DFT results

Calculations on a pair made of substitutional Au and substitutional S in diamond cubic Si [Fd3̄m, #227] (charge 0, spin 1/2, about Cs symmetry, nucleus: S with 3 Si at 2.31 Å and 1 Au at 2.77 Å, part of the defect, 2.77 Å from the atom with the most spin) with DD-PBE0 on HSE06 geometries yield a quadrupole coupling eQVzz/h of ³³S of 20.8 MHz and a net spin on the atom (in its Voronoi cell) of 0.011 electrons. Calculations on S on O's site next to Zr on Hf's site in monoclinic HfO2 [P21/c] (charge +1, spin 1/2, on the O site with 3 Hf at a mean 2.08 Å, about C1 symmetry, nucleus: S with 2 O at 2.35 to 2.58 Å, 3 Hf at 2.43 to 2.78 Å and 1 Zr at 2.89 Å, part of the defect and with the most spin) with PBEsol on HSE06 geometries (remark: this charge is never the stable one) yield a quadrupole coupling eQVzz/h of ³³S of -28.8 MHz and a net spin on the atom (in its Voronoi cell) of 0.488 electrons. Calculations on Al on C's site next to S on C's site in C [Fd-3m] (charge 0, spin 1/2, about Cs symmetry, nucleus: S with 3 C at 1.71 to 1.72 Å and 1 Al at 2.01 Å, part of the defect and with the most spin) with PBEsol on HSE06 geometries yield a quadrupole coupling eQVzz/h of ³³S of 32.6 MHz and a net spin on the atom (in its Voronoi cell) of 0.285 electrons. With DD-PBE0 on HSE06 geometries, we obtain for S on C's site next to S on C's site in 4H-SiC [P63mc] (4H polytype, charge +1, spin 1/2, on the hexagonal site of C and the quasi-cubic site of C, about Cs symmetry, nucleus: S with 4 Si at 2.12 to 2.29 Å, part of the defect, 2.29 Å from the atom with the most spin) a quadrupole coupling eQVzz/h of ³³S of 4.14 MHz and a net spin on the atom (in its Voronoi cell) of 0.019 electrons.